## Al1 Ga3 In1 P5 (R3m), +2.25% biaxial strain in the (0001) plane
GGA-PBEsol results
calculated band gap Eg: 1.0 eV

## Ge1 Si4 Sn1 (P-1)
HSE03 results
calculated band gap Eg: 0.8 eV

## As2 Ga3 P1 (Imm2)
DFT-LDA results
calculated band gap Eg: 0.8 eV

## HfSnS4 (Imma)
HSE results
calculated band gap Eg: 1.1 eV